Simulation summary

## α-cristobalite SiO2(101) surface with 4.9 single silanol groups per nm², band of the bend of CH bonded to two C and Ru (mixed with the C-C stretch of CH bonded to two C and Ru; the 3rd highest in wavenumber of 5 such; 2 modes per cell) at the reacting site before the step O-Ru(C5H5)* + HCOOH → O-Ru(O2CH)* + CpH (earlier: RuCp2 binds at O-H and loses Cp as CpH), 1.6 nm² cell
r2SCAN+rVV10 results
remark: such values missed their lab check in r2SCAN+rVV10
min. harmonic freq. in the band: 1053 cm-1
highest harmonic normal-mode frequency within the band: 1057 cm-1

## otherwise H-passivated (110) surface of Si, band of the Si-H stretch of SiH bonded to three Si (mixed with the antisymmetric Ge-H stretch of GeH3 bonded to Ge; 2 modes per cell) at the reacting site after the step Ge2H6(g) → GeH3* + GeH3* (at two bonded surface atoms (bare Ge and bare Ge)), 1.3 nm² cell
r2SCAN+rVV10 results
remark: the product may have lower forms
min. harmonic freq. in the band: 2164 cm-1
highest harmonic normal-mode frequency within the band: 2178 cm-1
band position in the harmonic approximation with the electric vector perpendicular to the surface: 2178 cm-1
IR frequency in the harmonic approximation, with the E-field along the surface: 2165 cm-1